Formula; Theory; Remark; Reaction energy with each species adsorbed separately [eV]
reaction Mo(C6H6)(CO)3* + O* → Mo(CO)3* + cyclo[CH(O)CHCHCHCHCH]* on Mo(110); optB88-vdW//rev-vdW-DF2; this method puts whole depositions too far uphill; 1.30
*CH₃C(O)CC(CH₃)O → *CH₃C(O)CC(CH₂)O + *H over Ir(211); optB88-vdW//rev-vdW-DF2; not checked against measurements; 0.01
the reaction SiCl2OCH(CH2N(CH3)2)(CH3)* → SiClOCH(CH2N(CH3)2)(CH3)* + Cl* on Ni/Si-terminated NiSi(111); r2SCAN+rVV10//rev-vdW-DF2; not checked against measurements; -0.72
*SiH₃F → *SiH₃ + *F over W(110); rev-vdW-DF2; not checked against measurements; 0.31